DFT results

* zinc telluride [R3m]: GGA-PBEsol orientation-averaged phonon thermal conductivity at 300 K 23.17 W/(m·K), lattice thermal conductivity κ⊥ (normal to c) at 300 K 22.76 W/(m·K), c-axis component of the lattice thermal conductivity tensor at 300 K 24.00 W/(m·K), average lattice thermal conductivity of the isotopically pure crystal at 300 K 24.52 W/(m·K); vs experimental value: ZnTe (F-43m): thermal conductivity 0.18 W/(cm K) (300 K, lattice part); ZnTe (cubic, F-43m): thermal conductivity 0.18 W/(cm K) (300 K)
* Rb2PtSe2 [Immm]: PET-OMat-S+D3(BJ) (machine-learned potential) orientation-averaged phonon thermal conductivity at 300 K 2.225 W/(m·K), average lattice thermal conductivity of the isotopically pure crystal at 300 K 2.250 W/(m·K)
* rock-salt strontium sulphide [Fm-3m], under 4 GPa: PET-OMat-S (machine-learned potential) orientation-averaged phonon thermal conductivity at 300 K 17.53 W/(m·K), average lattice thermal conductivity of the isotopically pure crystal at 300 K 17.74 W/(m·K)
* SrCd2As2 [P-3m1]: PET-OMat-S (machine-learned potential) orientation-averaged phonon thermal conductivity at 300 K 2.120 W/(m·K), lattice thermal conductivity κ⊥ (normal to c) at 300 K 2.318 W/(m·K), c-axis component of the lattice thermal conductivity tensor at 300 K 1.723 W/(m·K), average lattice thermal conductivity of the isotopically pure crystal at 300 K 2.132 W/(m·K)
* NaTlO2 [R-3m]: PET-MAD-S 1.6 (machine-learned potential) orientation-averaged phonon thermal conductivity at 300 K 5.652 W/(m·K), lattice thermal conductivity κ⊥ (normal to c) at 300 K 6.446 W/(m·K), c-axis component of the lattice thermal conductivity tensor at 300 K 4.065 W/(m·K), average lattice thermal conductivity of the isotopically pure crystal at 300 K 5.659 W/(m·K)
* InAlO3 [R3m], -1% isotropic strain within the (0001) plane: PET-OMAD-S+D3(BJ) (machine-learned potential) orientation-averaged phonon thermal conductivity at 300 K 33.24 W/(m·K), lattice thermal conductivity κ⊥ (normal to c) at 300 K 35.98 W/(m·K), c-axis component of the lattice thermal conductivity tensor at 300 K 27.74 W/(m·K), average lattice thermal conductivity of the isotopically pure crystal at 300 K 33.30 W/(m·K)
* Ga3P2Sb [I-4m2]: PET-MAD-S 1.6 (machine-learned potential) orientation-averaged phonon thermal conductivity at 300 K 25.97 W/(m·K), lattice thermal conductivity κ⊥ (normal to c) at 300 K 29.26 W/(m·K), average lattice thermal conductivity of the isotopically pure crystal at 300 K 26.92 W/(m·K)
* LiScS2 [R-3m], at 2 GPa: PET-OMat-S (machine-learned potential) orientation-averaged phonon thermal conductivity at 300 K 5.372 W/(m·K), lattice thermal conductivity κ⊥ (normal to c) at 300 K 6.764 W/(m·K), c-axis component of the lattice thermal conductivity tensor at 300 K 2.589 W/(m·K), average lattice thermal conductivity of the isotopically pure crystal at 300 K 5.397 W/(m·K)